Simulation summary

r²SCAN run on Zr2TiAg [P4/mmm], on the lattice of Zr2TiCu finished: density of states within about 0.2 eV of the Fermi level = 0.788 states/eV per atom
r²SCAN run on Zr2TaB6 [#191] finished: density of states within about 0.2 eV of the Fermi level = 0.191 states/eV per atom
HSE run on W2IrCo [P4/mmm], on the lattice of W2IrRh finished: density of states within about 0.2 eV of the Fermi level = 0.355 states/eV per atom, mean Fermi velocity = 8.401 10⁵ m/s
WC run on BaScGa [#129] finished: density of states within about 0.2 eV of the Fermi level = 0.557 states/eV per atom
HISS run on Cu4Si [I4/m], +1.5% uniaxial strain along [001] finished: density of states within about 0.2 eV of the Fermi level = 0.172 states/eV per atom, energy relative to the unstrained cell = 1.080 meV/atom, uniaxial stress, positive in tension = 1.891 GPa
LDA run on ordered PtGe0.5Si0.5 [#8] (remark: doubtful: it relaxed to a cell whose proportions differ from the given one's by over 8%) finished: density of states within about 0.2 eV of the Fermi level = 0.315 states/eV per atom, mean Fermi velocity = 10.08 10⁵ m/s
GGA-PBEsol run on Sc2GeN [P63/mmc] finished: density of states within about 0.2 eV of the Fermi level = 0.297 states/eV per atom, shear modulus (Hill average) = 90.06 GPa, Young's modulus (Hill average) = 219.7 GPa, elastic constant C11 = 242.8 GPa, elastic constant C12 = 69.36 GPa, elastic constant C13 = 73.74 GPa
GGA-PBEsol run on Mg3RhAg2 [#123] finished: density of states within about 0.2 eV of the Fermi level = 0.295 states/eV per atom, shear modulus (Hill average) = 42.18 GPa, Young's modulus (Hill average) = 108.6 GPa, elastic constant C11 = 133.2 GPa, elastic constant C12 = 61.37 GPa, elastic constant C13 = 70.99 GPa
r2SCAN+SOC run on CaAu2AgZn2 [P-3m1], -2% biaxial strain in the (0001) plane finished: density of states within about 0.2 eV of the Fermi level = 0.344 states/eV per atom, energy relative to the unstrained cell = 8.787 meV/atom, mean in-plane stress, positive in tension = -3.647 GPa
LDA run on Se (elemental selenium) [#12], pressurized to 1 GPa finished: density of states within about 0.2 eV of the Fermi level = 0.572 states/eV per atom, mean Fermi velocity = 6.301 10⁵ m/s
TM run on AuB [#129], lattice parameters set to IrB values finished: density of states within about 0.2 eV of the Fermi level = 0.324 states/eV per atom
HSE12 run on Ta4CuIrAl4 [Amm2] finished: density of states within about 0.2 eV of the Fermi level = 0.349 states/eV per atom